Calculated properties

## clean m-ZrO2(-111), surface Zr atom (bonded to 6 O, and to Cl of the adsorbate; 1.3 Å below the adsorbate-free surface's top heavy atom) beside reacted HCl (split into Cl (on Zr) and H (on O)), 0.75 nm⁻² coverage
HSE06 ΔSCF on r2SCAN+rVV10 geometries results
remark: its lab check passed, but had no case like this; its calibration, in a metal, may not carry over; other products may be lower; less sure for a transition metal in a compound
Zr 3d5/2 binding energy (referenced to the vacuum level of the adsorbate-free surface, calibrated to one measured line): 186.83 eV

## α-quartz SiO2(0001) with 9.7 geminal silanols per nm², Zr atom (in C8H25N4Zr; bonded to 4 N, and to O of the surface) of reacted Zr(NMe2)4 (turned into C8H25N4Zr (with H from the slab, on O)), coverage 0.70 per nm²
PBEsol ΔSCF on r2SCAN+rVV10 geometries results
remark: its lab check passed, but had no case like this; its calibration, in a metal, may not carry over; other products may be lower; less sure for a transition metal in a compound
Zr 3d5/2 binding energy (referenced to the vacuum level of the adsorbate-free surface, calibrated to one measured line): 185.26 eV

## bare CoSi2(111), ending in a Si-Co-Si trilayer, Zr atom (bonded to 4 N, and to 3 Co of the surface) of intact adsorbed Zr(NMe2)4, coverage 0.91 per nm²
r2SCAN ΔSCF on r2SCAN+rVV10 geometries results
remark: its lab check passed, but had no case like this; its calibration, in a metal, may not carry over; less sure for a transition metal in a compound
binding energy Eb of the zirconium 3d5/2 level with respect to the Fermi energy after calibration to one experimental line: 180.50 eV

## gaseous zirconium tetrafluoride (ZrF4), Zr atom (bonded to 4 F), free molecule
RPBE ΔSCF on r2SCAN+rVV10 geometries results
remark: its lab check passed, but lacked some of these elements; its calibration, in a metal, may not carry over; less sure for a transition metal in a compound
vacuum-referenced Zr 3d5/2 core-level binding energy calibrated against one experimental peak: 190.27 eV

## F–Si(100)(2×1) with one Si–F bond per dimer atom, Zr atom (in Cl3Zr; bonded to 3 Cl, and to 3 F of the surface) of reacted ZrCl4 (split into Cl3FZr (with F from the slab, on F) and Cl (on Si)), 0.85 nm⁻² coverage
PBEsol ΔSCF on r2SCAN+rVV10 geometries results
remark: its lab check passed, but had no case like this; its calibration, in a metal, may not carry over; other products may be lower; less sure, as electrons probably drifted into a level that the hole pulls down; less sure for a transition metal in a compound
Zr 3d5/2 binding energy (referenced to the vacuum level of the adsorbate-free surface, calibrated to one measured line): 188.03 eV

## clean α-Al2O3(0001) slab, Zr atom (bonded to 4 N, and to 3 O of the surface) of intact adsorbed Zr(NEtMe)4, 0.73 nm⁻² coverage
r2SCAN ΔSCF on r2SCAN+rVV10 geometries results
remark: its lab check passed, but had no case like this; its calibration, in a metal, may not carry over; less sure for a transition metal in a compound
Zr 3d5/2 binding energy (referenced to the vacuum level of the adsorbate-free surface, calibrated to one measured line): 186.95 eV

## gaseous bis(cyclopentadienyl)dimethylzirconium (ZrCp2Me2), Zr atom (bonded to 12 C), free molecule
HSE06 ΔSCF on r2SCAN+rVV10 geometries results
remark: its lab check passed, but lacked some of these elements; its calibration, in a metal, may not carry over; less sure for a transition metal in a compound
vacuum-referenced Zr 3d5/2 core-level binding energy calibrated against one experimental peak: 185.59 eV

## Mo(110)-(2×1)-O (θ = 1/2, 3-fold hollow sites), Zr atom (bonded to 3 N and 5 C, and to 2 O of the surface) of intact adsorbed ZrCp(NMe2)3, 0.89 nm⁻² coverage
RPBE ΔSCF on r2SCAN+rVV10 geometries results
remark: its lab check passed, but had no case like this; its calibration, in a metal, may not carry over; at best metastable, as a reacted form is lower; less sure for a transition metal in a compound
binding energy Eb of the zirconium 3d5/2 level with respect to the Fermi energy after calibration to one experimental line: 180.84 eV

## β-Si3N4(0001) slab terminated by 6.0 NH2 and 6.0 NH per square nanometer of surface, Zr atom (in C7H13N2Zr; bonded to 2 N and 5 C, and to N of the surface) of the adsorbed product of the step N-Zr(C5H5)(NMe2)2* + NH3 → N-Zr(C5H5)(NH2)(NMe2)* + HNMe2 (earlier: ZrCp(NMe2)3 binds at N-H and loses NMe2 as HNMe2), 0.67 nm⁻² coverage
HSE06 ΔSCF on r2SCAN+rVV10 geometries results
remark: its lab check passed, but had no case like this; its calibration, in a metal, may not carry over; the product may have lower forms; less sure for a transition metal in a compound
Zr 3d5/2 binding energy (referenced to the vacuum level of the adsorbate-free surface, calibrated to one measured line): 184.52 eV

## amorphous HfO2 with 6.7 OH groups/nm², Zr atom (in C8H25N4Zr; bonded to 4 N, and to 2 O of the surface) of reacted Zr(NMe2)4 (turned into C8H25N4Zr (with H from the slab, on Hf and O)), 0.84 nm⁻² coverage
PBEsol ΔSCF on r2SCAN+rVV10 geometries results
remark: its lab check passed, but had no case like this; one small patch, and a learned potential made the glass; its calibration, in a metal, may not carry over; other products may be lower; less sure for a transition metal in a compound
Zr 3d5/2 binding energy (referenced to the vacuum level of the adsorbate-free surface, calibrated to one measured line): 185.44 eV

## amorphous InGaZnO4 with 6.9 OH groups/nm², Zr atom (bonded to 4 Cl, and to 2 O of the surface) of intact adsorbed ZrCl4, 0.86 nm⁻² coverage
HSE06 ΔSCF on r2SCAN+rVV10 geometries results
remark: its lab check passed, but had no case like this; one small patch, and a learned potential made the glass; the surface is metastable, as it has a lower form; its calibration, in a metal, may not carry over; a bond of the surface opens; less sure for a transition metal in a compound
Zr 3d5/2 binding energy (referenced to the vacuum level of the adsorbate-free surface, calibrated to one measured line): 186.55 eV